Compound & Case & Functional & Average Si–P bond length (4 bonds of the defect Si, 64-site supercell, single k-point) [Å] & Total spin moment m_spin [Bohr magnetons] \\
\hline
cubic GaP & Cd–Si complex (Cd_Ga–Si_Ga), Cs-symmetric defect, net charge 0 & r²SCAN & 2.277 & 0 \\